Calculated properties

polar orthorhombic HfO2 (space group Pca2_1, #29), yttrium at the hafnium position (YHf), charge 0, spin 1/2, about C1 symmetry, nucleus: Hf with 7 O at 2.02 to 2.22 Å, 2.2 Å from the atom with the most spin by DD-PBE0 on HSE06 geometries (remark: a lower, rearranged state exists; the defect's images may have set the spin's place; the electron may be partly the host's own; the isotropic part lacks core polarization) => isotropic component of the ¹⁷⁷Hf hyperfine tensor -21.6 MHz, axial part (A∥ − A_iso)/2 of the ¹⁷⁷Hf hyperfine tensor -0.73 MHz
ordered Hf0.5Zr0.5O2 (space group Pc, #7), tungsten–gallium complex (WHf–GaHf), polar orthorhombic phase, Hf and Zr in alternate (001) planes, charge -2, spin 3/2, about C1 symmetry, nucleus: Hf with 7 O at 2.04 to 2.26 Å, 3.43 Å from the atom with the most spin by HSE (remark: hardly checked against measurements for such a metal; the isotropic part lacks core polarization) => isotropic component of the ¹⁷⁷Hf hyperfine tensor 4.40 MHz, axial part (A∥ − A_iso)/2 of the ¹⁷⁷Hf hyperfine tensor 0.19 MHz
HfSiO4 (space group I41/amd), Si on Hf's site next to Ti on Hf's site, charge +1, spin 1/2, about C1 symmetry, nucleus: Hf with 8 O at 2.07 to 2.48 Å, 2.16 Å from the atom with the most spin by PBEsol on HSE06 geometries (remark: the isotropic part lacks core polarization) => isotropic component of the ¹⁷⁷Hf hyperfine tensor -11.3 MHz, axial part (A∥ − A_iso)/2 of the ¹⁷⁷Hf hyperfine tensor -0.27 MHz